Compound, Space group, System, Method, Surface formation energy [J m⁻²]
Sr24Hf5TiO36, P-3, (11-20) surface, DFT (r2SCAN), 0.86
LuPt2Cu3(0001) slab, R3m, -, r²SCAN+rVV10, 1.93
LiNiAsO4(100) slab, Imma, -, DFT (r2SCAN), 1.26
TlBi16Mg7O48, Fmmm, (100) surface, DFT (r2SCAN), 1.03
YNiO3(301) slab, Pnma, -, DFT (r2SCAN), 1.59
In3GaO6(12-32) slab, R-3, -, DFT (r2SCAN), 1.40
η2-CuAl(40-1) slab, C2/m, -, r²SCAN+rVV10, 1.69
PdIn31Te16Se32(1-10) slab, P1, -, r²SCAN+rVV10, 0.45
Ag4As2O5(100) slab, Pnna, -, DFT (r2SCAN), 0.12
InAl2P3(010) slab, Imm2, -, DFT (r2SCAN), 0.90
Ti5Ge4(121) slab, Pnma, -, DFT (r2SCAN), 1.82
Sr2GaN, Cmcm, (001) surface, DFT (r2SCAN), 0.48
Mn3Co4Ga(112) slab, I4/mmm, -, DFT (r2SCAN), 2.14
Mn5Co3(110) slab, Im-3m, -, DFT (r2SCAN), 2.23
chalcopyrite BeSiAs2(100) slab, I-42d, -, r²SCAN+rVV10, 1.26
Ga2TeSe2(100) slab, Cc, -, r²SCAN+rVV10, 0.53